Simulation summary

- monoclinic VPtS2Te2 (P2/m): rev-vdW-DF2 density of states within about 0.2 eV of the Fermi level 0.471 states/eV per atom, spin polarisation near the Fermi level 43.07 %, largest spin moment on one atom 1.400 μB
- BaAuLiGe2 (I-4m2): rSCAN (remark: doubtful: it includes the strain energy of another functional's geometry) energy of formation -0.56 eV/atom
- Sc2TaN3O (Immm): HISS mean electron mass 0.27 m_e
- monoclinic MgCd3Zn2Te6 (Cm): HSE06 hybrid DFT computed smallest direct gap 1.813 eV